Calculated properties

With DD-PBE0 on HSE06 geometries, we obtain for Si-site Ge neighboring O-site C (Ge_Si–C_O) in α-quartz SiO2 (P3221) (charge 0, spin 1, about C1 symmetry, nucleus: O with 1 Si at 1.60 Å and 1 Ge at 1.74 Å, 2.93 Å from the atom with the most spin) an isotropic hyperfine parameter a for ¹⁷O of -4.81 MHz, a ¹⁷O anisotropic HFCC A_aniso (A∥ = A_iso + 2A_aniso) of -1.20 MHz, a ¹⁷O quadrupolar coupling constant CQ of -6.22 MHz and an integrated spin magnetization in the atom's Voronoi volume of 0.014 electrons.
Calculations on Hf-site Fe (Fe_Hf) in monoclinic HfO2 (charge -2, spin 2, about C1 symmetry, nucleus: O with 3 Hf at 2.11 to 2.19 Å and 1 Fe at 2.23 Å, 2.23 Å from the atom with the most spin, mean of 2 alike) with PBEsol on HSE06 geometries yield an isotropic hyperfine parameter a for ¹⁷O of -7.99 MHz, a ¹⁷O anisotropic HFCC A_aniso (A∥ = A_iso + 2A_aniso) of -1.53 MHz, a ¹⁷O quadrupolar coupling constant CQ of -0.77 MHz and an integrated spin magnetization in the atom's Voronoi volume of 0.038 electrons.
With DD-PBE0 on HSE06 geometries, we obtain for a vacancy of Mg next to interstitial H in MgO (Fm-3m) (charge +1, spin 1, about Cs symmetry, nucleus: O with 5 Mg at 2.05 to 2.09 Å, 3.03 Å from the atom with the most spin, mean of 2 alike) (remark: HSE06, which gave the structure, may spread the hole too far) an isotropic hyperfine parameter a for ¹⁷O of -5.89 MHz, a ¹⁷O anisotropic HFCC A_aniso (A∥ = A_iso + 2A_aniso) of -6.21 MHz, a ¹⁷O quadrupolar coupling constant CQ of -1.07 MHz and an integrated spin magnetization in the atom's Voronoi volume of 0.081 electrons.
Calculations on Ti-site Fe (Fe_Ti) in rutile (TiO2) (charge -2, spin 2, about D2h symmetry, nucleus: O with 2 Ti at 1.88 Å and 1 Fe at 2.04 Å, 2.04 Å from the atom with the most spin, mean of 2 alike) with PBEsol on HSE06 geometries yield an isotropic hyperfine parameter a for ¹⁷O of -10.6 MHz, a ¹⁷O anisotropic HFCC A_aniso (A∥ = A_iso + 2A_aniso) of -0.93 MHz, a ¹⁷O quadrupolar coupling constant CQ of -1.90 MHz and an integrated spin magnetization in the atom's Voronoi volume of 0.058 electrons.
With PBEsol on HSE06 geometries, we obtain for an oxygen divacancy (V_O–V_O) in zincite (ZnO) (charge +1, spin 1/2, about C1 symmetry, nucleus: O with 4 Zn at 1.93 to 2.00 Å, 3.8 Å from the atom with the most spin) (remark: this charge is never the stable one) an isotropic hyperfine parameter a for ¹⁷O of -17.2 MHz, a ¹⁷O anisotropic HFCC A_aniso (A∥ = A_iso + 2A_aniso) of -3.28 MHz, a ¹⁷O quadrupolar coupling constant CQ of -0.91 MHz and an integrated spin magnetization in the atom's Voronoi volume of 0.024 electrons.
Calculations on F on O's site next to a vacancy of In in bixbyite In2O3 (Ia-3) (charge -1, spin 1/2, on the In site with 6 O at a mean 2.19 Å, about C1 symmetry, nucleus: O with 3 In at 2.10 to 2.11 Å, 2.99 Å from the atom with the most spin) with PBEsol on HSE06 geometries (remark: this charge is never the stable one) yield an isotropic hyperfine parameter a for ¹⁷O of -5.75 MHz, a ¹⁷O anisotropic HFCC A_aniso (A∥ = A_iso + 2A_aniso) of -13.1 MHz, a ¹⁷O quadrupolar coupling constant CQ of 3.13 MHz and an integrated spin magnetization in the atom's Voronoi volume of 0.086 electrons.
With DD-PBE0 on HSE06 geometries, we obtain for Hf-site Ti (Ti_Hf) in HfZrO4 (Pc) (polar orthorhombic phase, Hf and Zr in alternate (001) planes, charge +2, spin 1, about C1 symmetry, nucleus: O with 2 Zr at 2.02 to 2.26 Å and 1 Hf at 2.12 Å, 2.68 Å from the atom with the most spin) (remark: a lower, rearranged state exists) an isotropic hyperfine parameter a for ¹⁷O of -4.05 MHz, a ¹⁷O anisotropic HFCC A_aniso (A∥ = A_iso + 2A_aniso) of -4.64 MHz, a ¹⁷O quadrupolar coupling constant CQ of 1.82 MHz and an integrated spin magnetization in the atom's Voronoi volume of 0.059 electrons.
With DD-PBE0 on HSE06 geometries, we obtain for Ga-site Ni (Ni_Ga) in monoclinic Ga2O3 (charge -1, spin 1, on the Ga site with 6 O at a mean 2.00 Å, about Cs symmetry, nucleus: O with 3 Ga at 1.84 to 2.03 Å and 1 Ni at 2.06 Å, 2.06 Å from the atom with the most spin) an isotropic hyperfine parameter a for ¹⁷O of -19.5 MHz, a ¹⁷O anisotropic HFCC A_aniso (A∥ = A_iso + 2A_aniso) of -4.39 MHz, a ¹⁷O quadrupolar coupling constant CQ of -3.10 MHz and an integrated spin magnetization in the atom's Voronoi volume of 0.039 electrons.
With PBEsol on HSE06 geometries, we obtain for a native O interstitial (O_i) in alpha-Al2O3 (charge +2, spin 1, about C1 symmetry, nucleus: O with 1 O at 1.33 Å and 1 Al at 1.87 Å, part of the defect and with the most spin) (remark: a lower, rearranged state exists; the ground state is unsure) an isotropic hyperfine parameter a for ¹⁷O of -37.5 MHz, a ¹⁷O anisotropic HFCC A_aniso (A∥ = A_iso + 2A_aniso) of -25.5 MHz, a ¹⁷O quadrupolar coupling constant CQ of -12.6 MHz and an integrated spin magnetization in the atom's Voronoi volume of 0.633 electrons.
Calculations on N on O's site in InGaZnO4 (P2/m) (Ga and Zn ordered in rows, charge 0, spin 1/2, on the O site with 2 Ga and 2 Zn at a mean 2.03 Å, about Cs symmetry, nucleus: O with 2 Ga at 1.88 to 2.20 Å and 2 Zn at 1.97 to 1.98 Å, 2.77 Å from the atom with the most spin, mean of 2 alike) with PBEsol on HSE06 geometries yield an isotropic hyperfine parameter a for ¹⁷O of -12.6 MHz, a ¹⁷O anisotropic HFCC A_aniso (A∥ = A_iso + 2A_aniso) of -7.23 MHz, a ¹⁷O quadrupolar coupling constant CQ of 2.88 MHz and an integrated spin magnetization in the atom's Voronoi volume of 0.042 electrons.
With HSE, we obtain for Zr-site Fe (Fe_Zr) in m-ZrO2 (charge -1, spin 5/2, about C1 symmetry, nucleus: O with 3 Zr at 2.13 to 2.24 Å and 1 Fe at 2.17 Å, 2.17 Å from the atom with the most spin) an isotropic hyperfine parameter a for ¹⁷O of -7.99 MHz, a ¹⁷O anisotropic HFCC A_aniso (A∥ = A_iso + 2A_aniso) of -2.56 MHz, a ¹⁷O quadrupolar coupling constant CQ of -0.96 MHz, an asymmetry of the EFG tensor of 0.32, an integrated spin magnetization in the atom's Voronoi volume of 0.076 electrons and a s-orbital spin population in the atom's PAW sphere of 0.005 electrons.